- TiRhNi2 (I4/mmm, #139), at a pressure of 4.5 GPa: TPSS magnetization M 0.21 μ_B/atom
- Heusler ScCo2Sn, +3% equibiaxial strain in (001), other strain components zero: HSE06 magnetization M 0.80 μ_B/atom [lab value: unstrained ScCo2Sn (Fm-3m): saturation moment per atom = 0.255 μB (at 4.2 or 5 K)]
- MgTi2Pt2 (Immm, #71): HSE06 magnetization M 0.30 μ_B/atom
- Co2AgAl2 (Cm, #8): MS-B86bl magnetization M 0.43 μ_B/atom
- TiCo4Ga (F-43m): PBEsol+SOC magnetization M 0.55 μ_B/atom
- Zn2CoNi (C2/m, #12): r2SCAN magnetization M 0.49 μ_B/atom
- Fe4PdPt3 (I4/mmm, #139): r²SCAN+rVV10 magnetization M 1.78 μ_B/atom
- fluorite-type CrO2 (Fm-3m): PBEsol magnetization M 0.67 μ_B/atom [lab value: CrO2 (rutile, P42/mnm): saturation moment per atom = 0.67 μB (0 K)]
- AlCoRuNi (Pmmm): MS-PBEl magnetization M 0.74 μ_B/atom
- YMoO4 (C2/c, #15): PBEsol magnetization M 0.16 μ_B/atom
- Ti2MoNi (Fm-3m, #225), at the lattice parameters of Ti2MoAl: r2SCAN magnetization M 0.06 μ_B/atom
- CoNi5 (P4/mmm), +1.6% uniaxial strain along [110], other dimensions held: r²SCAN+rVV10 magnetization M 0.94 μ_B/atom